{"formula": "tetragonal Mg₂SO (110) surface", "sg": "P4/mmm", "case": "14.6 Å thick film", "xc": "DFT-PBE", "γ_surf [J m-2]": -0.07}
{"formula": "GaAl4PAs4", "sg": "R3m", "case": "Ge substituting for As (site 2 of 4), 1 in 16", "xc": "DFT-PBE", "remark": "doubtful", "energy of substitution [eV]": 1.34}
{"formula": "monoclinic Mo₃S₅Se", "sg": "Cm", "xc": "PBE+D3(BJ)", "lattice parameter a [Å]": 12.24, "lattice constant b [Å]": 3.173, "lattice constant c [Å]": 9.510, "angle between the a and c axes of the conventional cell [deg]": 121.0}
{"formula": "CuAu-I-type GaSb₀.₅As₀.₅", "xc": "PET-MAD-S 1.6 (machine-learned potential)", "mean atomic volume [Å³/atom]": 25.8}